First-principles data

When Sc2Te in P-3m1, no. 164 is calculated with r²SCAN+rVV10, the density of states within about 0.2 eV of the Fermi level is 1.021 states/eV per atom.
We ran hybrid DFT (HSE06) on Be2SnGePAs3 in P1, no. 1 and found that its volume is 20.2 Å³/atom.